Simulation summary

Formula & Functional & Remark & Standard deviation over vacancy sites of the energy change per H on trapping H from H2 gas, charge 0 for the empty and +1 for the filled vacancy, Fermi level at the conduction band minimum (CBM) [eV] & Standard deviation over vacancy sites of the energy change per H on trapping H from H2 gas, charge +2 for the empty and +1 for the filled vacancy, Fermi level at the conduction band minimum (CBM) [eV] \\
\hline
hydrogen substituting for oxygen (H_O) in a-InGaZnO4 at a low density of 5.24 g/cm³ & r2SCAN & a learned potential made the glass; not checked against measurements & 0.32 & 0.47 \\